Computed values

Formula	Symmetry	System	Functional	Result
WPt	P4/mmm, tetragonal	-4.5% axial strain along [110] at fixed cross-section	DFT-PBE	mean NN distance 2.677 Å; d_min(Pt–first shell) 2.677 Å; longest Pt bond length in the first coordination shell 2.839 Å
Bi2SeTe2	-	sheet	DFT-PBEsol	mean NN distance 3.037 Å; distance between the outermost atomic planes 7.205 Å; lattice parameter along the a axis 4.264 Å; mean bond length between the Bi site and its 6 nearest neighbours 3.050 Å
BaSiSb₂	P3m1, trigonal	at the lattice parameters of EuSiSb₂	DFT-PBEsol	mean NN distance 2.676 Å; mean bond length between the Ba site and its 4 nearest neighbours 3.257 Å
Sr₂ZrTiO₆	I4/m, tetragonal	applied [100]–[001] shear of +1.8%	DFT-PBEsol	mean NN distance 2.089 Å; d_min(O–first shell) 1.956 Å; longest O bond length in the first coordination shell 2.085 Å
Sr₂HfPbO₆	P4/mmm, tetragonal	at the lattice parameters of Sr₂TiPbO₆	DFT-PBE	mean NN distance 2.212 Å; mean bond length between the Hf site and its 6 nearest neighbours 2.044 Å
Nb2Co2CuAg	Pmma	+4.5% shear strain between [100] and [010]	DFT-PBEsol	mean NN distance 2.476 Å; d_min(Ag–first shell) 2.481 Å; longest Ag bond length in the first coordination shell 2.536 Å
Co₃NiSi₈	Pmmm, orthorhombic	(001) in-plane biaxial strain of +3%, no out-of-plane cell relaxation	DFT-PBEsol	mean NN distance 2.331 Å; d_min(Ni–first shell) 2.372 Å; longest Ni bond length in the first coordination shell 2.375 Å
chromium disulfide (CrS₂)	-	sheet	DFT (LDA)	mean NN distance 2.261 Å; distance between the outermost atomic planes 2.952 Å; lattice parameter along the a axis 2.967 Å; mean bond length between the Cr site and its 6 nearest neighbours 2.261 Å
lutetium dihydride (LuH₂)	Fm3̄m, cubic	at the lattice parameters of LaH₂	DFT-PBE	mean NN distance 2.451 Å; mean bond length between the Lu site and its 8 nearest neighbours 2.451 Å
ScInSi2O7	C2	+4.5% shear strain between [010] and [001]	DFT-PBE	mean NN distance 1.725 Å; d_min(Sc–first shell) 2.079 Å; longest Sc bond length in the first coordination shell 2.203 Å
CaPbCrNbO₆	F4̄3m, cubic	at the lattice parameters of SrPbCrNbO₆	DFT-PBE	mean NN distance 2.153 Å; mean bond length between the Ca site and its 12 nearest neighbours 2.816 Å
bismuth chloride (BiCl₃)	-	sheet	DFT-PBE	mean NN distance 2.752 Å; distance between the outermost atomic planes 3.134 Å; lattice parameter along the a axis 7.120 Å; mean bond length between the Bi site and its 6 nearest neighbours 2.752 Å
W₂MoSi₆	Fmmm, orthorhombic	+1.6% axial strain along [010] at fixed cross-section	DFT-PBE	mean NN distance 2.632 Å; d_min(Si–first shell) 2.631 Å; longest Si bond length in the first coordination shell 2.681 Å
HfSiTe	P4/nmm	+3% uniaxial strain along [110], other dimensions held	PBE+D3(BJ)	mean NN distance 2.746 Å; d_min(Te–first shell) 2.886 Å; longest Te bond length in the first coordination shell 2.955 Å
Zr₂TaCo₂Si₃	Cmc2₁, orthorhombic	(001) in-plane biaxial strain of +1.6%, no out-of-plane cell relaxation	DFT-PBEsol	mean NN distance 2.432 Å; d_min(Zr–first shell) 2.634 Å; longest Zr bond length in the first coordination shell 3.395 Å
Ga₄Al₂Sb₂PN₃	Pm, monoclinic	+2.4% axial strain along [001] at fixed cross-section	DFT-PBEsol	mean NN distance 2.095 Å; d_min(Sb–first shell) 2.567 Å; longest Sb bond length in the first coordination shell 2.793 Å